First-principles data

formula & space group & method & result \\
\hline
GaBiGe$_{6}$O$_{16}$ & Pmmn & HSE06 hybrid DFT & calculated SOC-corrected band gap 2.07 eV \\
cubic ZnS(110)/Y$_{2}$MoO$_{6}$(010) interface, coincidence cell 3 & - & r2SCAN+rVV10 with HSE06 band edges & valence band lineup (film measured from the substrate) 1.54 eV; conduction band lineup (film measured from the substrate) 1.61 eV \\